Calculated properties

When MnNiTe2 [R-3m] is calculated with SevenNet-l3i5 (machine-learned potential), the shear modulus (VRH average) is 28.57 GPa, the polycrystalline Young's modulus (Hill) is 78.06 GPa, the single-crystal elastic constant C11 is 143.8 GPa, the single-crystal elastic constant C12 is 85.75 GPa, the single-crystal elastic constant C13 is 79.41 GPa and the single-crystal elastic constant C33 is 110.4 GPa.

When Al2In2PAs2Sb [Cmmm] is calculated with PET-OMat-S (machine-learned potential), the shear modulus (VRH average) is 20.16 GPa, the polycrystalline Young's modulus (Hill) is 54.83 GPa, the ω_max(Γ) of the simulation cell is 237.0 cm⁻¹, the VRH Poisson's ratio is 0.360, the longitudinal sound speed in the polycrystalline material is 4.082 km s⁻¹ and the polycrystalline shear wave velocity is 1.909 km s⁻¹.